First-principles data

orthorhombic ZnMn₃La₄Si₄B₁₂ in #21 was studied in r²SCAN, where its net spin moment equals 0.0 μ_B/atom.
Within r²SCAN, CoPd6B3 in P63mc is found to have a net spin moment of 0.2 μ_B/atom.
orthorhombic NiSr₄O₅ in #63 was studied in r2SCAN+U, where its net spin moment equals 0.0 μ_B/atom.
Within r2SCAN+U, orthorhombic CrIn₂O₅ in #62 is found to have a net spin moment of 0.2 μ_B/atom.
Pd13Te3 in Fd-3m was studied in r²SCAN, where its net spin moment equals 0.0 μ_B/atom.
cubic Mn₄MoHf in #216 was studied in PBEsol, where its net spin moment equals 0.0 μ_B/atom.
Within r2SCAN+U, monoclinic VCuF₄ in #4 is found to have a net spin moment of 0.3 μ_B/atom.
tetragonal Mn₂Li₂Na₂P₂S in #107 was studied in r²SCAN, where its net spin moment equals 0.0 μ_B/atom.